Simulation summary

RuH in Fm-3m by r²SCAN+rVV10 -> E$_{form}$ 0.13 eV/atom
monoclinic CrWO$_{6}$ in P2$_{1}$, no. 4 by r²SCAN+rVV10 -> density 5.42 g/cm3, E$_{hull}$ (compound itself excluded from the hull) 63 meV atom⁻¹, cohesive energy 5.61 eV/atom
SiO$_{2}$(0.7 nm)/HfO$_{2}$(2.4 nm)/TiN heterostructure having 1 Al and 2 Zr in its capping plane, 3 atom(s) missing from its oxygen plane, 4 missing from its contact plane and 2 O incorporated in its second plane by PBEsol rigid separation -> ideal work of adhesion 8.30 J m-2
ZnS2 in P-421m by DD-RSH-CAM with spin-orbit coupling -> computed energy by which the lowest direct gap exceeds the band gap with the DD-RSH-CAM functional 0.46 eV
In2CrSiO8 in No. 38 by r²SCAN -> density 4.70 g/cm3, cohesive energy 5.03 eV/atom
orthorhombic BaSiO$_{3}$ by HSE06 -> computed E$_{g}$ (direct) 6.60 eV
CsTmS2 in P63/mmc by HSE06 (remark: 4f levels left out) -> computed E$_{gap}$ 2.99 eV
fluorine (coordination number 3) next to Ge and La in the ZrO$_{2}$ host with μ(O) at −3.1 eV relative to its reference by HSE06 -> first-electron trap depth 0.990 eV, optical ionisation energy of the first captured electron 2.89 eV, binding energy E$_{bind}$ 0.974 eV